With optB88-vdW, we obtain for the (110) face of tetragonal Al5Ni2PtCo2 (P4/mmm) (d_slab = 8.0 Å) an electronic density of states near the Fermi level (within about 0.2 eV) of 0.548 states/eV per atom.